Simulation summary

PBEsol on HSE06 geometries run on Al2O3-covered, indium-terminated InP(001), In dangling bond (backed by two P and one O) (charge +1; 0.9 Å into the InP from the interface; nearest its centre are In at 0.0 Å, O at 2.1 Å and P at 2.5 Å) in a stack (remark: atoms' shifts narrowly missed their lab check; one small model of the interface; includes a wider rearrangement of the stack) finished: initial-state In 3d binding-energy shift caused by the defect (one atom 3.6 Å from the defect's centre, the higher in value of 2 sorts there) = 0.24 eV, initial-state In 3d binding-energy shift caused by the defect (one atom 3.8 Å from the defect's centre) = 0.31 eV, initial-state O 1s binding-energy shift caused by the defect (one atom 3.9 Å from the defect's centre) = 0.31 eV, initial-state In 3d binding-energy shift caused by the defect (one atom 4.1 Å from the defect's centre) = 0.15 eV, initial-state P 2p binding-energy shift caused by the defect (one atom 4.1 Å from the defect's centre) = 0.20 eV, initial-state O 1s binding-energy shift caused by the defect (mean over 2 atoms 4.2 Å from the defect's centre, the lower in value of 2 sorts there) = 0.21 eV
PBEsol on HSE06 geometries run on a-SiO2 on a-InGaZnO4 (model 2), O vacancy with added 2 H (charge +2; 1.1 Å into the amorphous SiO2 from the interface; nearest its centre are H at 1.3 Å, In at 1.4 Å and O at 1.6 Å) in a stack (remark: atoms' shifts narrowly missed their lab check; one small model of the interface) finished: initial-state In 3d binding-energy shift caused by the defect (one atom 1.4 Å from the defect's centre) = 1.63 eV, initial-state O 1s binding-energy shift caused by the defect (one atom 1.6 Å from the defect's centre) = 1.66 eV, initial-state O 1s binding-energy shift caused by the defect (one atom 2.3 Å from the defect's centre) = 1.11 eV, initial-state Si 2p binding-energy shift caused by the defect (one atom 2.4 Å from the defect's centre, the lower in value of 2 sorts there) = 1.10 eV, initial-state Si 2p binding-energy shift caused by the defect (one atom 2.4 Å from the defect's centre, the higher in value of 2 sorts there) = 1.78 eV, initial-state O 1s binding-energy shift caused by the defect (one atom 2.4 Å from the defect's centre) = 1.24 eV
PBEsol on HSE06 geometries run on Al2O3-covered, arsenic-terminated In0.5Ga0.5As(001), As dangling bond (backed by one Al, one Ga and one In) with added OH (charge -2; 0.1 Å into the In0.5Ga0.5As from the interface; nearest its centre are H at 1.2 Å, O at 1.3 Å and Al at 1.6 Å) in a stack (remark: atoms' shifts narrowly missed their lab check; one small model of the interface; the alloy is an ordered stand-in; the passivant doesn't stay bonded at the defect; the defect has rebonded away from its first site) finished: initial-state In 3d binding-energy shift caused by the defect (one atom 3.9 Å from the defect's centre) = -0.44 eV, initial-state Al 2p binding-energy shift caused by the defect (one atom 4.0 Å from the defect's centre) = -0.57 eV, initial-state O 1s binding-energy shift caused by the defect (one atom 4.0 Å from the defect's centre, the lower in value of 2 sorts there) = -0.59 eV, initial-state O 1s binding-energy shift caused by the defect (one atom 4.0 Å from the defect's centre, the higher in value of 2 sorts there) = -0.30 eV, initial-state As 3d binding-energy shift caused by the defect (one atom 4.0 Å from the defect's centre) = -0.20 eV, initial-state O 1s binding-energy shift caused by the defect (one atom 4.6 Å from the defect's centre) = -0.71 eV